Calculated properties

A neutral Al-on-Cu antisite (Al(Cu)) in tetragonal PtNiCuAl3 intermetallic (space group P4mm, tetragonal) (24-atom host supercell) was studied in r²SCAN, where its density of states within about 0.4 eV of the Fermi level equals 0.291 states/eV per atom.

Within r²SCAN, Sb at the Ge position (Sb(Ge)) (site 1 of 2) in rhombohedral SnSi4C3Ge2 (space group R3m, rhombohedral) (1/8 substitution) is found to have a density of states within about 0.4 eV of the Fermi level of 0.136 states/eV per atom.

Within AM05, cubic AgCuNiAl intermetallic (space group F-43m, cubic) is found to have a density of states within about 0.4 eV of the Fermi level of 0.417 states/eV per atom.

A neutral W vacancy (next to 1 Mo, 1 Nb, 3 Ta and 9 W) in TaNbW5Mo (space group R3m) (32-atom cell) was studied in optB88-vdW, where its density of states within about 0.4 eV of the Fermi level equals 0.565 states/eV per atom.

O substituting for N in rock-salt ZrN (space group Fm-3m) (1 in 16) was studied in GGA-PBEsol, where its density of states within about 0.4 eV of the Fermi level equals 0.313 states/eV per atom.

A 2D slab of ordered Hf0.5Zr0.5TeS0.25Se0.75 was studied in r²SCAN, where its density of states within about 0.4 eV of the Fermi level equals 0.157 states/eV per atom.

A neutral La vacancy in LaPd5 (space group P6/mmm) (36-atom cell) was studied in GGA-PBE, where its density of states within about 0.4 eV of the Fermi level equals 0.846 states/eV per atom.

Within optB88-vdW, a neutral Mo-on-V antisite (site 2 of 2) in V2WMoS8 (space group Pmm2) (24-atom cell) (remark: doubtful) is found to have a density of states within about 0.4 eV of the Fermi level of 0.381 states/eV per atom.